First-principles data

A neutral O vacancy (next to 1 Nb and 1 Sc) in Ba4ScNb3O12 in Im-3m (40-atom cell, from the pure elements) was studied in HSE (remark: doubtful: it includes the strain energy of another functional's geometry), where its ΔEf equals 6.45 eV. Within AM05, the (11-20) surface of Mg2Pb3S3Se2 in R3m (8.1 Å film) (remark: doubtful: the cells may differ in a second way, such as a distortion that only some of them made, so their differences needn't come from the stated change) is found to have an EA of 3.06 eV. Within GGA-PBEsol, the (100) surface of orthorhombic CdHg4Se3Te2 in Imm2 (slab thickness = 8.9 Å) is found to have a surface energy γ of 0.20 J/m2. Within GGA-PBEsol, the (100) surface of orthorhombic Ta2Ge in Pnma (slab thickness = 10.2 Å) is found to have a density of states within about 0.2 eV of the Fermi energy of 0.615 states/eV per atom.